DFT results

When La2TeSeHF in Imm2 is calculated with HSE06 hybrid DFT, the calculated density is 6.341 g/cm^3, the mean distance to the closest neighbouring atom is 2.676 Å, the unit cell dimension a is 4.195 Å, the b is 17.26 Å, the c-axis lattice parameter is 7.297 Å and the average bond length from H to its 3 closest atoms is 2.418 Å.